ordered Mg0.5Cd0.5 (space group No. 38) by GGA-PBEsol (remark: doubtful: the cell and its end members may not have kept one structure) => energy of mixing from Cd and Mg in the P63/mmc structure -99.75 meV/atom